tetragonal Sr<sub>2</sub>PdAlO<sub>6</sub> [I4/m] by DFT-r2SCAN -> lightness in the CIE L*a*b* color space 56, CIELAB a* (+ red, − green) -4, CIELAB yellow-blue coordinate b* -7, C* value in CIELAB color space 8